Computed values

| Formula | Case | Functional | Remark | Result |
|---|---|---|---|---|
| wurtzite GaN with 16.7% Lu on the cation sublattice | (0001) film biaxially strained by +1%, one Ga40Lu8N48 SQS, P reversal in 48 f.u., lowest path found, path unconstrained | r2SCAN+rVV10 | not checked against measurements | polarisation switching barrier 95.3 meV per formula unit |
| wurtzite AlN alloyed with Ca and Zr at 16.7% and 16.7% of the cation sites, respectively | zero stress, single Al32Ca8Zr8N48 SQS, lowest-energy unconstrained switching path found, 48 f.u. reversed | DFT-PBEsol | not checked against measurements | polarisation switching barrier 34.3 meV per formula unit |
| polar orthorhombic Hf0.25Zr0.75O2 (space group 29) with a cation-site Ce fraction of 6.25% | zero stress, single Zr23Hf7Ce2O64 SQS, homogeneous polarization switching via Pbcm, O ions crossing the cation planes | DFT (LDA) | not checked against measurements | polarisation switching barrier 138.1 meV per formula unit; energy difference between the reversed and initial states at fixed dopant positions -0.4 meV per formula unit; spontaneous polarisation along c, taken as half the switched charge 68.3 μC/cm2 |
| Sc/F co-substituted polar orthorhombic HfO2, Sc at 12.5% of the cation sublattice and F at 6.25% of the anion sublattice | zero stress, single Hf28Sc4O60F4 SQS, lowest-energy unconstrained switching path found, 32 f.u. reversed | HSE06 on r2SCAN+rVV10 geometries | not checked against measurements | polarisation switching barrier 57.2 meV per formula unit |